Simulation summary

## Hf6NbBi2 (P-62m)
DFT-r2SCAN results
unscreened plasma energy of free electrons: 2.10 eV
least unscreened plasma energy over polarisations: 1.96 eV
lowest plasmon: 17.60 eV
sunlight absorbed by an opaque piece: 44 %
daylight through a 10 nm film: 21 %
width of hyperbolic range: 0.00 eV

## Er<sub>4</sub>Ir<sub>7</sub>Ge<sub>6</sub> (Im-3m, No. 229)
DFT-r2SCAN results
wavelength (dip in reflectance): 400 nm
reflectance (dip in reflectance): 47 %

## Ag<sub>3</sub>GeP<sub>7</sub> (P2<sub>1</sub>/m, No. 11)
DFT-r2SCAN results
elastic constant (C46): -11.1 GPa

## Ca<sub>3</sub>Ga<sub>2</sub>Bi<sub>4</sub> (C2/c, No. 15)
r2SCAN+rVV10 results
mean Bader charge (Ca): 1.40 e
mean Bader charge (Ga): 0.23 e
mean Bader charge (Bi): -1.16 e